DFT results

trigonal Al4AsSb3 (space group P3m1) by rSCAN → electron effective mass 0.13 m_e